transition state for the gas-phase addition reaction WOF4 + HF → W(OH)F5, on the singlet potential energy surface / ωB97X-V / r(H–F) for the bond being broken: 1.17 Å / order of the breaking hydrogen-fluorine bond from Mayer analysis: 0.46 / W···F separation in the nascent bond: 2.13 Å / BO_Mayer(W–F) of the forming bond: 0.51 / H···O separation in the nascent bond: 1.22 Å / BO_Mayer(H–O) of the forming bond: 0.45
P_C with added H near the interface of SiO2 on the 4H polytype of SiC, (11-20) face, d = 2.1 Å into 4H-SiC from interface 1 / DFT-r2SCAN (remark: one site in one model; a metastable level in HSE06; its depth differs with its charge; the same calculation in HSE06 missed its lab check) / +1/0 CTL referenced to the 4H-SiC VBM: 0.49 eV
carbon (C) (space group Fd-3m, No. 227), substitutional Cr impurity, charge 0, spin 1, about Td symmetry, nucleus: C with 3 C at 1.50 to 1.51 Å and 1 Cr at 1.78 Å, 1.78 Å from the atom with the most spin, mean of 4 alike / r2SCAN on HSE06 geometries / N↑ − N↓ in the atom's Voronoi cell: -0.018 electrons
tantalum heminitride (Ta2N) (space group P-31m, No. 162), Rh in solid solution, element-rich limits at μi = μi(pure element) or where a vacancy formation energy reaches zero, other compounds neglected / optB86b-vdW on r2SCAN geometries (remark: not checked against measurements; a lower, disordered structure isn't counted; this route is in doubt) / equilibrium Ea for interstitial diffusion from the ground-state site, Ta-rich: 4.53 eV / equilibrium Ea for interstitial diffusion from the ground-state site, N-rich: 6.07 eV
HfO2(001) (monoclinic, aminated, 3.8 bridging NH2 + 3.8 bridging OH per nm²), O atom (in HO2; bonded to H and O; donating an H bond to O) of reacted O3 (split into HO2 (with H from the slab, on Hf) and H2NO (with NH2 from the slab, with no bond to the surface)), adsorbed at a surface density of 0.95 × 10¹⁴ per cm² / r2SCAN ΔSCF on r2SCAN+rVV10 geometries (remark: its lab check passed, but had no case like this; the surface is metastable, as it has a lower form; other products may be lower; less sure, as electrons probably drifted into a level that the hole pulls down) / EB(O 1s) (adsorbate-free surface E_vac = 0, calibrated to one experimental line): 537.37 eV / EB(O 1s) − EB(substrate O 1s): 2.66 eV / O 1s final-state shift vs. the substrate line: 0.86 eV
stibnite diantimony trisulfide (space group Pnma, No. 62), substitutional Li impurity at the Sb site, substitutional on Wyckoff letter c (multiplicity 4), sulfur coordination number 6, mean neighbour distance 2.84 Å / DD-RSH-CAM / closest lithium–sulfur distance, charge state 0: 2.45 Å / Li dopant offset from the lattice site at q = 0: 0.38 Å / closest lithium–sulfur distance, charge state -2: 2.45 Å / Li dopant offset from the lattice site at q = -2: 0.55 Å
(001)-oriented monoclinic HfO2 on amorphous SiO2, O atom (bonded to 4 Hf at 2.11 to 2.19 Å; 3.1 Å from the defect's centre; 2.7 Å into the monoclinic HfO2 from the interface) at an O vacancy (charge -2; 3.5 Å into the monoclinic HfO2 from the interface) in a stack / r2SCAN ΔSCF on HSE06 geometries (remark: atoms' shifts narrowly missed their lab check; one small model of the interface) / change in the same atom's O 1s binding energy on introducing the defect: -0.65 eV
wurtzite GaN (space group P63mc), Sn on Ga's site next to interstitial N, charge 0, C1 but nearly Cs symmetry / PBEsol at r2SCAN's lattice / N–N bond length at the defect: 1.557 Å
amorphous In-Ga oxide (In:Ga = 1:5), O atom (bonded to 3 Ga; 3.85 Å from the defect) at interstitial H (charge -1; as a hydroxyl; nearest metals Ga at 2.3 Å, Ga at 2.5 Å, Ga at 2.6 Å, Ga at 2.7 Å and Ga at 2.7 Å) / LAK on r2SCAN geometries (remark: such values missed their lab check; a learned potential made the glass; metals trap two of the electrons, and in HSE06 such forms are almost never as stable as charge +1; includes a lasting rearrangement of the glass) / ¹⁷O QCC (C_Q): 4.16 MHz
w-aluminium nitride, substitutional C impurity at the N site next to a substitutional Sc impurity at the Al site, lowest-energy configuration for each charge state / DD-r2SCAN (remark: the pair may not be bound; not checked against measurements) / relaxation volume for q = -1, EF at the VBM: 11.0 Å3 / relaxation volume at charge -1, Fermi level at the bottom of the conduction band: 4.0 Å3 / dE_f/dε_∥ ((001) biaxial strain, tension positive, charge state -1, EF = E_VBM): -432 meV/% / formation energy change per unit tensile strain under [100] uniaxial stress, q = -1, EF at the valence band maximum: -154 meV/%
shorted thin-film capacitor of wurtzite-structured Al0.67Sc0.33N(0001) with Ti-terminated TiN(111) as top and bottom electrodes, 8 cation layers, zigzag-chain ordered alloy, rock-salt TiN lattice-matched to the film, abrupt monodomain, interfacial electrode metal plane at the top interface substituted by Ru, polarization directed away from the top interface / LDA on r2SCAN+rVV10 geometries (remark: not checked against measurements; the electrode is strained by up to 5.6%; an electrode reconstructed) / Ez in the film (+z along the out-of-plane polarization): -0.4 MV/cm
bare (0001)-oriented Ru, band of the rock of CH3 bonded to N (mixed with the antisymmetric N-C stretch of CH3 bonded to N; the 3rd highest in wavenumber of 3 such; 6 modes per cell) at the reacting site after the step Ti(NMe2)4 → Ti(NMe2)3* + NMe2*, 1.0 nm² supercell / rev-vdW-DF2 (remark: such values missed their lab check in r2SCAN+rVV10; the product may have lower forms) / intensity-weighted centroid of the harmonic frequencies: 1038 cm-1
bare (110) surface of NiAl, ordered monolayer of the alkyne C14H26 (R-C≡CH → RCC* + ½ H2, R = dodecyl) / optB88-vdW on rev-vdW-DF2 geometries (remark: not checked against measurements; a small difference, which magnifies errors) / reaction energy per additional molecule as coverage goes from 3.46 to 4.33 nm⁻² (negative if favourable): -3.0 eV
amorphous Ga-Zn mixed oxide with a molar Ga-to-Zn ratio of 5:1, O atom (neighbours Ga at 1.88 Å (which has 5 O), Zn at 1.91 Å (4 O), Ga at 2.01 Å (5 O)), defect-free quenched configuration #3, spectral broadening 1 eV, measured ZnO peak used as the energy calibration standard / r2SCAN with a full core hole (remark: such values missed their lab check; a learned potential made the glass) / oxygen K-edge photoabsorption onset (defined by σ reaching 0.25 Mb): 531.99 eV / normalized first moment of the O K-edge XAS spectrum over 528–548 eV: 538.75 eV / energy of the 1st of 2 peaks in the oxygen K-edge X-ray absorption spectrum: 533.7 eV / photon energy of O K-edge absorption peak 2 of 2: 539.5 eV
Zn2SnO4 (P4122) with F on 1.56% of the O sites (7.7×10²⁰ cm⁻³), periodic array of neutral dopants, site beside 3 Zn and 1 Sn, at the undoped r2SCAN lattice, site symmetry 1, no spin-orbit coupling / TASK on r2SCAN geometries (remark: not checked against measurements; another form is close in energy, and other methods may prefer it) / EV(doped) − EV(undoped) with the host cores aligned: -0.020 eV / unfolded spectral weight of the valence band maximum: 95 % / F share of the VB edge: 0.0 % / ΔEC on doping (host-core aligned): -0.087 eV / spectral weight retained by the conduction band edge: 99 % / F share of the CB edge: 0.5 %
amorphous In-Zn oxide (In:Zn = 5:1), O atom (neighbours Zn at 2.00 Å (which has 4 O), In at 2.11 Å (5 O), In at 2.19 Å (6 O), In at 2.41 Å (5 O); 3.24 Å from the defect) at an O vacancy (charge 0; the missing O was bonded to 3 In; nearest metals In at 1.7 Å, In at 1.8 Å, In at 2.1 Å, In at 3.5 Å and In at 3.8 Å) / r2SCAN ΔSCF (remark: not checked against measurements; a learned potential made the glass; it may ionize in a larger cell) / O 1s binding energy relative to the average for oxygen in the defect-free film: 0.04 eV
interstitial H in non-crystalline In-Si oxide of metal ratio In:Si = 5:1, sample #4 (155 atoms), Fermi level at the CBM, relative to ½H2 / DFT-HSE06 (remark: a learned potential made the glass; not checked against measurements) / E_f at the most stable site (q = +1): -1.28 eV / formation energy of the charge -1 defect at its most stable site, with only hydrides counted in the -1 state: 0.82 eV
In-Ga-Zn oxide (amorphous, 2:1:1 metal atomic ratio), In atom (bonded to 6 O; 3.82 Å from the defect) at interstitial H (charge -1; as a hydroxyl; nearest metals Ga at 2.2 Å, Zn at 2.3 Å, In at 2.4 Å, In at 3.0 Å and In at 3.0 Å) / DFT-r2SCAN (remark: such values missed their lab check, which had only other elements; a learned potential made the glass; it may ionize in a larger cell; metals trap two of the electrons, and in HSE06 such forms are almost never as stable as charge +1) / ¹¹⁵In NMR quadrupolar coupling parameter C_Q: -133 MHz / quadrupole asymmetry parameter η: 0.81
single Pb adatom on monolayer WSe2 / transition-state theory on HSE06//r2SCAN+rVV10 with r2SCAN+rVV10's prefactor (remark: the same calculation in r2SCAN+rVV10 missed its lab check on barriers) / rate constant k_hop(25 °C) per path, easiest direction: 1.4e+07 s⁻¹ / rate constant k_hop(100 °C) per path, easiest direction: 1.1e+08 s⁻¹ / rate constant k_hop(250 °C) per path, easiest direction: 1.1e+09 s⁻¹ / rate constant k_hop(400 °C) per path, easiest direction: 4e+09 s⁻¹
amorphous Al2O3 with 7.2 OH groups/nm², C atom (in a molecule with no bond to the surface; bonded to 3 C and Pt) of intact adsorbed Pt(MeCp)Me3, adsorbed at a surface density of 0.90 × 10¹⁴ per cm² / r2SCAN on r2SCAN+rVV10 geometries (remark: one small patch, and a learned potential made the glass; the surface is metastable, as it has a lower form) / ground-state q_Bader(C): -0.02 e / Q_Bader of C (final state, incl. core-hole charge): -1.19 e / ΔN_Bader of the adsorbate (core-hole state minus ground state, overestimates charge transfer): 0.06
zinc-blende ZnSe (space group F-43m), Pb on Zn's site, net spin 0 μB at charge +2 and 1 μB at charge +1 / DD-r2SCAN (remark: such values missed their lab check) / full width at half maximum of the emission band at 0 K for electron capture at charge +2: 0.24 eV
cubic boron nitride, substitutional Mg impurity at the B site, spin-polarized, total moment 1 μB at charge state 0 and 0 μB at charge state -1 / DFT-HSE06 / charge-state transition level (-/0) referenced to the VBM: 0.62 eV / charge-state transition level (-/0) under the CBM: 5.17 eV
titanium(III) nitride (TiN) (space group Fm-3m, No. 225), Bi diffusion by exchange with a vacancy, on the Ti sublattice, in a pair with one Ti vacancy / optB86b-vdW on r2SCAN geometries (remark: the same calculation in r2SCAN missed its lab check) / extrinsic diffusion activation energy (fixed vacancy concentration): 3.13 eV
complex-formation step [Pb(H3SiO4)(H2O)3]⁺ + H3SiO4⁻ → [Pb(H3SiO4)2(H2O)2] + H2O in aqueous medium, ligand, in any protonation state: silicate / ωB97M-V/C-PCM//B3LYP-D4 with no outer waters (remark: the same calculation in ωB97M-V/SMD missed its lab check) / log₁₀ K_bind (25 °C): 14.7
hydroxylated hexagonal La2O3(0001) (10.0 OH/nm²), O atom (in C4H10AlO; bonded to C and Al, and to La of the surface; accepting 2 H bonds from O) of the adsorbed product of the step O-H* + AlMe2(OiPr) → O-AlMe(OiPr)* + CH4, adsorbed at a surface density of 0.83 × 10¹⁴ per cm² / PBEsol ΔSCF on r2SCAN+rVV10 geometries (remark: not checked against measurements; one of several forms of this termination; the surface is metastable, as it has a lower form; the product may have lower forms; a little less sure, as it converged slowly) / O 1s CLS vs. the central O of C–O–Al in gaseous Me2AlOiPr: -1.80 eV
In-Ga-Zn oxide (amorphous, 2:3:1 metal atomic ratio), O atom (bonded to 2 Ga and 1 Zn; 2.14 Å from the defect) at interstitial H (charge -1; as a hydroxyl; nearest metals Zn at 2.4 Å, Zn at 2.5 Å, In at 2.6 Å, Ga at 2.9 Å and Ga at 3.3 Å) / HSE06 on r2SCAN geometries (remark: such values missed their lab check; a learned potential made the glass; metals trap two of the electrons, and in HSE06 such forms are almost never as stable as charge +1; includes a lasting rearrangement of the glass) / ¹⁷O QCC (C_Q): 5.21 MHz
In-Ga-Zn oxide (amorphous, 4:1:1 metal atomic ratio), In atom (bonded to 6 O; 3.95 Å from the defect) at an O vacancy (charge +2; the missing O was bonded to 2 In and 1 Ga; nearest metals In at 2.5 Å, Ga at 2.6 Å, In at 2.6 Å, In at 3.2 Å and In at 3.5 Å) / DFT-r2SCAN (remark: not checked against measurements; a learned potential made the glass; without the cell's charged background, about 0.2 eV higher per unit of positive charge; with the core hole its sign may differ) / In 1s binding energy shift in the initial-state approximation, relative to the In mean in the pristine film: 0.23 eV / ΔEB(In 1s, initial state) with respect to the same site in the defect-free cell: 0.05 eV
SiH3CH3 on PF3-covered, Si-terminated NiSi2(111) (PF3 coverage 1.7 nm⁻²), 1.15 nm² surface supercell / rev-vdW-DF2 / length of the C–H bond in the adsorbed state: 1.10 Å / length of the C–Si bond in the adsorbed state: 1.88 Å / length of the Si–H bond in the adsorbed state: 1.50 Å
clean NiSi(010) (Pnma setting, b the shortest axis), C atom (bonded to 3 H and N; one of 6 alike) of intact adsorbed HfCp(NMe2)3, adsorbed at a surface density of 0.44 × 10¹⁴ per cm² / r2SCAN ΔSCF on r2SCAN+rVV10 geometries (remark: its lab check passed, but had no case like this; the thin slab distorts; the surface is metastable, as it has a lower form) / BE(C 1s) relative to the Fermi edge with single-line experimental calibration: 285.79 eV
near-interface V_Ga at Al2SiO5/GaN(0001), d = 6.1 Å from interface 1 into GaN, (0001) Ga-face of GaN abutting Al2SiO5, NN: 4 N / DFT-r2SCAN (remark: one site in one model; the defect moves or rebonds away from this site; not converged with the cell's size; the same calculation in HSE06 missed its lab check) / E(+3/+2) − EV, with EV of GaN: 0.43 eV
diamond-cubic germanium (space group Fd-3m, No. 227), substitutional Pt impurity, at the measured lattice, charge -1, spin 1/2, about Cs symmetry, nucleus: Ge with 4 Ge at 2.45 to 2.49 Å, 3.85 Å from the atom with the most spin, mean of 2 alike / PBEsol on HSE06 geometries (remark: not a gapped ground state in this method; sensitive to the k-mesh; rough, as it's sensitive to the k-mesh; the isotropic part lacks core polarization) / isotropic hyperfine coupling A_iso of the ⁷³Ge nucleus: -8.19 MHz / anisotropic ⁷³Ge hyperfine coupling constant b (A∥ = a + 2b): -0.48 MHz
second transition state in the aqueous cleavage of the Si-O bond of Si(OH)3-OAs(OH)2 (a cluster model of arsenic-doped oxide) by H2F3⁻, 3 further explicit waters, etchant at 1 mol/L, associative path; at this point: H transfer / B3LYP-D4/C-PCM / internuclear distance of the scissile Si–O bond to the leaving group: 1.820 Å / imaginary frequency magnitude: 659 cm-1